Computed values

## P63/mmc Ti(10-10) on I-42d AgGaTe2(110)
r²SCAN+rVV10 results
remark: this method failed a lab check: work of separation
interface separation energy: 2.49 J/m²

## Pnma CaTiO3(010) on I41/amd In2S3(001)
r²SCAN+rVV10 results
interface separation energy: 1.11 J/m²
smallest cross-interface atomic separation: 2.20 Å
interface dipole barrier: -2.47 eV

## RbCl (100) (Fm$\bar{3}$m)/AgScSe$_2$ (10$\bar{1}$0) (P$\bar{3}$m1)
r²SCAN+rVV10 results
interface separation energy: 0.268 J/m²
smallest cross-interface atomic separation: 2.48 Å
interface dipole barrier: -1.34 eV

## KLaO$_2$ (10$\bar{1}$4) (R$\bar{3}$m)/RbNdO$_2$ (10$\bar{1}$4) (R$\bar{3}$m)
r²SCAN+rVV10 results
interface separation energy: 1.32 J/m²
smallest cross-interface atomic separation: 2.44 Å
interface dipole barrier: 0.0203 eV

## SrMg (110) (Pm$\bar{3}$m)/AlN (10$\bar{1}$0) (P6$_3$mc)
r²SCAN+rVV10 results
remark: this method failed a lab check: work of separation
interface separation energy: 1.52 J/m²

## Fm-3m LiCl(100) on P21 HfZrO4(001) [ferroelectric hafnia (100)]
r²SCAN+rVV10 results
interface separation energy: 1.13 J/m²
smallest cross-interface atomic separation: 1.87 Å
interface dipole barrier: -1.01 eV

## TiN (100) (Fm$\bar{3}$m)/WP$_2$ (010) (Cmc2$_1$)
r²SCAN+rVV10 results
interface separation energy: 1.18 J/m²
smallest cross-interface atomic separation: 2.55 Å
V$_{CPD}$: -2.23 eV

## NaCl (100) (Fm$\bar{3}$m)/MgAl$_2$Se$_4$ (0001) (R$\bar{3}$m)
r²SCAN+rVV10 results
interface separation energy: 0.172 J/m²
smallest cross-interface atomic separation: 3.49 Å
interface dipole barrier: -0.0635 eV

## FeCo (110) (Pm$\bar{3}$m)/LiBr (100) (Fm$\bar{3}$m)
r²SCAN+rVV10 results
remark: this method failed a lab check: work of separation
interface separation energy: 0.555 J/m²

## Bi (01$\bar{1}$2) (R$\bar{3}$m)/As$_2$O$_5$ (110) (P2$_1$2$_1$2$_1$)
r²SCAN+rVV10 results
remark: this method failed a lab check: work of separation
interface separation energy: 0.941 J/m²

## BaSe (100) (Fm$\bar{3}$m)/Ba$_3$V$_2$O$_8$ (01$\bar{1}$2) (R$\bar{3}$m)
r²SCAN+rVV10 results
interface separation energy: 0.524 J/m²
smallest cross-interface atomic separation: 2.62 Å
interface dipole barrier: 0.572 eV

## Fm-3m RbF(100) on P-3m1 CaCd2Sb2(0001)
r²SCAN+rVV10 results
interface separation energy: 0.432 J/m²
smallest cross-interface atomic separation: 2.34 Å
interface dipole barrier: -1.76 eV

## LiF (110)–K (110) interface
r²SCAN+rVV10 results
remark: this method failed a lab check: a work of adhesion's change between two substrates
work of interfacial separation per unit area: 0.270 J/m²
work of adhesion (capped at twice the metal surface energy): 0.265 J/m²
θ$_c$: 0 deg

## GaN (0001)A (P6$_3$mc)/ZrO$_2$ (111) (Fm$\bar{3}$m), lattice match 2
r²SCAN+rVV10 results
interface separation energy: 1.97 J/m²
smallest cross-interface atomic separation: 1.87 Å
interface dipole barrier: 1.43 eV

## F-43m ZnSe(111)A on P-3m1 La2O2S(0001)
r²SCAN+rVV10 results
interface separation energy: 1.16 J/m²
smallest cross-interface atomic separation: 2.03 Å
interface dipole barrier: 1.29 eV

## CaWO$_4$ (001) (I4$_1$/a)/C (100) (Fd$\bar{3}$m)
r²SCAN+rVV10 results
interface separation energy: 1.41 J/m²
smallest cross-interface atomic separation: 1.43 Å
interface dipole barrier: -1.59 eV